Calculated properties

Formula & Space group & System & Method & Remark & Electron work function [eV] \\
\hline
hexagonal CInTiV & P6$_{3}$mc & (11$\bar{2}$0) surface, slab thickness = 7.6 Å & BEEF-vdW & - & 3.9 \\
tetragonal AuLa$_{2}$Rh$_{2}$ & P4/mbm & (100) surface, slab thickness = 3.7 Å & N12 & - & 2.4 \\
Sc2CoGa & Fm-3m & (110) surface, 6.8 Å film & SOGGA & not the ground state & 3.8 \\
orthorhombic CuSc$_{3}$ & Pnma & (010) surface, slab thickness = 13.0 Å & EV93 & - & 2.9 \\
hexagonal AlSc$_{2}$Zn$_{3}$ & P6$_{3}$/mmc & (10$\bar{1}$0) surface, slab thickness = 13.6 Å & HSE06 & - & 3.5 \\
CdSbTl & - & (010)-cut slab, about 10 Å thick, with mercury in place of the outermost thallium & HISS+SOC & doubtful: this k-mesh is coarse for a metal & 4.5 \\
cubic AlAu$_{2}$ & Fm$\bar{3}$m & (110) surface, slab thickness = 17.0 Å & HSE06 & doubtful & 4.6 \\
hexagonal AuC$_{2}$Hf$_{4}$Zn & P$\bar{6}$m2 & (11$\bar{2}$0) surface, slab thickness = 8.1 Å & vdW-DF3-opt2 & - & 3.7 \\
hexagonal AsPd$_{2}$Te & P$\bar{6}$m2 & (11$\bar{2}$0) surface, slab thickness = 9.9 Å & PBEsol & - & 4.8 \\
tetragonal CrHf$_{2}$Rh & P4/mmm & (110) surface, slab thickness = 6.8 Å & HSE06 & - & 4.1 \\
cubic MnRu$_{2}$Sn & Fm$\bar{3}$m & (110) surface, slab thickness = 6.5 Å & PBEsol & not the ground state & 4.5 \\
cubic TiW$_{3}$ & Fm$\bar{3}$m & (110) surface, slab thickness = 6.7 Å & r2SCAN+SOC & - & 4.8 \\
Bi$_{4}$Sb$_{2}$SeTe$_{8}$ & - & neutral selenium on the antimony site ($\mathrm{Se_{Sb}}$) in a sheet, 30 atoms/cell & PBEsol & doubtful & 4.9 \\
trigonal In$_{3}$NiPd & P$\bar{3}$m1 & (10$\bar{1}$0) surface, slab thickness = 11.5 Å & HISS & - & 4.5 \\
trigonal Ca$_{2}$InPd$_{4}$Sn & P$\bar{3}$m1 & (10$\bar{1}$0) surface, slab thickness = 11.8 Å & HSE06 & - & 3.3 \\
hexagonal AsFe$_{3}$ & P6$_{3}$/mmc & (0001) surface, slab thickness = 6.3 Å & r2SCAN & - & 4.5 \\